Calculated properties

MACE-MPA-0 (machine-learned potential) run on tetragonal LaCuNiGe₂(100) surface (space group P4/nmm), 8.4 Å film finished: surface energy = 1.15 J/m²
BEEF-vdW run on rhombohedral InAlTe₂(112̄0) surface (space group R3m), 8.1 Å film (remark: doubtful: it includes the strain energy of another functional's geometry) finished: surface energy = 0.00 J/m²
PBEsol run on YPt2Sn (space group P63/mmc), (10-10) surface, 3.9 Å film finished: surface energy = 1.85 J/m²
HSE06 run on rhombohedral AuCoO₂(112̄0) surface (space group R3̄m), 7.2 Å film (remark: doubtful: it includes the strain energy of another functional's geometry) finished: surface energy = 1.11 J/m²